Calculated properties

When neutral interstitial strontium in Ga4IrRu2Sr [R-3m, No. 166] (32-atom supercell) is calculated with HSE, the electronic density of states near the Fermi level (within about 0.4 eV) is 0.385 states/eV per atom.
When cadmium at the indium position in InTi3 [Pm-3n, No. 223] (substituted fraction x = 1/8) is calculated with r²SCAN, the electronic density of states near the Fermi level (within about 0.4 eV) is 1.296 states/eV per atom.